DFT results

We ran MACE-MPA-0 (machine-learned potential) on Sc4PdAu2Ga (R-3m, no. 166) and found that its formation energy from the elements is -0.78 eV/atom.

When RhIn2 (Fm-3m, no. 225) is calculated with PBEsol, the elastic stiffness constant C44 is 31.74 GPa, the ν_VRH is 0.367, the polycrystalline longitudinal elastic wave velocity v_l is 4.114 km/s, the S-wave velocity of the polycrystalline material is 1.884 km/s and the θ_D from elastic constants is 230.2 K.

We ran HSE06 on Rb2HfCl4Br2 (C2/m) and found that its calculated smallest direct gap is 4.983 eV.

When SrCu2S2 (P-3m1, no. 164) is calculated with r2SCAN, the atomic volume is 18.6 Å³/atom.